formula  case  functional  d(Ge–Si) at the TS (bond formed) [Å]  d(H–Si) at the TS (bond formed) [Å]  transition-state interatomic distance of the Ge–H bond broken in the reaction [Å]  lower bound on the magnitude of the imaginary frequency at the transition state [cm-1]
3C-SiC(001)-2×1, otherwise covered with H  reaction GeH4(g) → GeH3* + H* (dissociative adsorption) at the two atoms of one dimer (bare Si and bare Si), 1.52 nm² cell  r2SCAN+rVV10  3.30  1.59  1.88  351